First-principles data

- a free-standing (112) film of 8 cation layers cut from tetragonal (P42/nmc) HfO2, indexed on a 3.6 × 3.6 × 5.2 Å cell, with 1 NH3 taken up on each face per 36 Å² cell: r2SCAN on r2SCAN+rVV10 geometries (remark: not checked against measurements; it may have no barrier to the lower form; sensitive to the arrangement of H; only metastable) size of the vacuum-level shift from one face to the other 0.08 eV
- a free-standing (001) film of 2 cation layers cut from monoclinic (P21/c) Hf0.5Zr0.5O2, Hf and Zr in alternate planes, with 2 H2O taken up on each face per 27 Å² cell: r2SCAN on r2SCAN+rVV10 geometries (remark: not checked against measurements; sensitive to the arrangement of H) size of the vacuum-level shift from one face to the other 0.12 eV